Calculated properties

r2SCAN+rVV10 with HSE06 band edges predicts that Ni(001) on TiO2(101) (anatase structure) has an electron barrier of 0.219 eV. Experimentally, Ni on TiO2 (rutile) has a Schottky barrier for electrons of 1.1 eV (film, 298 K, effective barrier, thermally grown oxide on Ti, current-voltage).
DFT-r2SCAN gives the GaN/Be₂Y₂O₅ interface (remark: a learned potential made the glass) an insulator density of 4.35 g/cm³ and an insulator's optical permittivity of 3.49.
DFT-r2SCAN gives BiInHf2O8 (P2) a bulk modulus of 153 GPa.
r2SCAN+rVV10 with HSE06 band edges predicts that Ge(100) with an Au(100) overlayer (remark: this method failed a lab check: a barrier's change between two metals on one substrate) has an electron barrier of 0.639 eV and a hole barrier of 0.0321 eV. Experiment gives Au on Ge a Schottky barrier for electrons of 0.59 eV (300 K, typical value, clean interface, zero field) and a Schottky barrier for holes of 0.07 eV (Fermi level above valence maximum at interface, from Schottky barrier data).
r2SCAN+rVV10 gives InTaO₄(010) grown on MgNb₂O₆(010) a work of separation of 2.38 J/m², a shortest distance across of 2.12 Å and an interface dipole of -0.640 eV.
r2SCAN+rVV10 predicts that hexagonal C(0001) grown on hexagonal GaN(0001)A has a shortest distance across of 1.51 Å.
r2SCAN+rVV10 gives Mo₃B₂(201) grown on BeS(110) (remark: this method failed a lab check: work of separation) a work of separation of 1.50 J/m².
r2SCAN+rVV10 with HSE06 band edges predicts that Xe(100) on top of Bi₁₂GeO₂₀(100) has a valence offset (film less substrate) of -1.47 eV and a conduction offset (film less substrate) of 2.12 eV.
r2SCAN+rVV10 with HSE06 band edges predicts that Pnma TiSi(110) on Ia-3 In2O3(110) (remark: this method failed a lab check: a barrier's change between two metals on one substrate) has an electron barrier of -0.394 eV and a hole barrier of 3.00 eV.
r2SCAN+rVV10 gives GaTi₂N MAX phase (partner: MgO(001)) a work of adhesion to MgO(001) by r2SCAN+rVV10 of 1.34 J/m² and a wetting ratio with MgO(001) by r2SCAN+rVV10 of 0.28.
r2SCAN+rVV10 gives Fm-3m NaBr(100) on I-4 Cu2ZnGeTe4(001) a work of separation of 0.338 J/m², a shortest distance across of 2.68 Å and an interface dipole of -0.808 eV.
r2SCAN+rVV10 with HSE06 band edges gives rhombohedral MoS₂(0001) on top of CsF(100) a valence offset (film less substrate) of 1.35 eV and a conduction offset (film less substrate) of -4.59 eV.